BaPdS2(110) [Cmcm]/YBO3(100) [Cmcm] heterostructure; r²SCAN+rVV10 with HSE06 band edges; valence offset (film less substrate): 2.27 eV; conduction offset (film less substrate): -3.64 eV
SrSe(100) [Fm-3m]/LaOF(100) [P4/nmm] heterostructure, fit 2; r²SCAN+rVV10 with HSE06 band edges; valence offset (film less substrate): 1.99 eV; conduction offset (film less substrate): -1.46 eV
InSe(0001) [R3m]/SiO2(001) [P41212] heterostructure; r²SCAN+rVV10 with HSE06 band edges; valence offset (film less substrate): 3.53 eV; conduction offset (film less substrate): -2.90 eV
Zr2N2S(0001) [P63/mmc]/GdVO4(100) [I41/amd] heterostructure; r²SCAN+rVV10 with HSE06 band edges (remark: 4f levels left out); valence offset (film less substrate): 3.02 eV; conduction offset (film less substrate): -0.00458 eV
ZnAl2Se4(100) [I-4]/CuInSe2(103) [I-42d] heterostructure; r²SCAN+rVV10 with HSE06 band edges; valence offset (film less substrate): -0.858 eV; conduction offset (film less substrate): 1.63 eV
RbAgO(110) [I4/mmm]/Nb2O5(100) [C2/c] heterostructure, fit 2; r²SCAN+rVV10 with HSE06 band edges; valence offset (film less substrate): 0.448 eV; conduction offset (film less substrate): -0.778 eV
I41/amd YVO4(100) on C2/m HgCdO2(100); r²SCAN+rVV10 with HSE06 band edges; valence offset (film less substrate): -1.24 eV; conduction offset (film less substrate): 1.37 eV
SrTe(100) [Fm-3m]/RbBr(100) [Fm-3m] heterostructure; r²SCAN+rVV10 with HSE06 band edges; valence offset (film less substrate): 3.06 eV; conduction offset (film less substrate): -0.107 eV
Cmc21 K2Se3(010) on I4/m XeIF7(001); r²SCAN+rVV10 with HSE06 band edges; valence offset (film less substrate): 1.46 eV; conduction offset (film less substrate): -1.75 eV
AgGaTe2(110) [I-42d]/FeSi(110) [P213] heterostructure; r²SCAN+rVV10 with HSE06 band edges; valence offset (film less substrate): -0.0651 eV; conduction offset (film less substrate): -0.462 eV
InAs(110) [F-43m]/GaN(110) [F-43m] heterostructure; r²SCAN+rVV10 with HSE06 band edges; valence offset (film less substrate): 1.33 eV; conduction offset (film less substrate): -1.38 eV
Pr2O3(0001) [P-3m1]/BP(110) [F-43m] heterostructure, fit 3; r²SCAN+rVV10 with HSE06 band edges (remark: 4f levels left out); valence offset (film less substrate): -2.34 eV; conduction offset (film less substrate): 0.910 eV